Computed values

- Ti3MoCu2 in P-3m1: PBEsol resistivity times mean free path, ρλ (in the basal plane) 10.09 10⁻¹⁶ Ω m², resistivity times mean free path, ρλ (along c) 9.856 10⁻¹⁶ Ω m², Poisson's ratio (Hill average) 0.384, longitudinal speed of sound in a polycrystal 5.475 km/s, transverse speed of sound in a polycrystal 2.378 km/s, elastic Debye temperature 328.9 K
- Ca2ZnAuN in P4/mmm, No. 123: PBEsol resistivity times mean free path, ρλ (in the basal plane) 13.42 10⁻¹⁶ Ω m², resistivity times mean free path, ρλ (along c) 9.804 10⁻¹⁶ Ω m², Poisson's ratio (Hill average) 0.270, longitudinal speed of sound in a polycrystal 4.398 km/s, transverse speed of sound in a polycrystal 2.470 km/s, elastic Debye temperature 309.8 K